DFT results

V at the Σ3 (112)[1-10] symmetric tilt grain boundary in fcc Cu, substituting for Cu on the boundary plane, one solute atom per 0.63 nm² by r²SCAN (remark: this method missed its lab check) → solute binding energy relative to a substitutional site in bulk Cu, negative if bound 0.03 eV